VOF₂ (Cc) by r²SCAN+U -> volume 12.6 Å³/atom
FeRuF₆ (R3̄) by r²SCAN+rVV10 -> mass density 4.69 g/cm3, formation energy with respect to competing phases 16 meV per atom, cohesive energy 4.36 eV atom⁻¹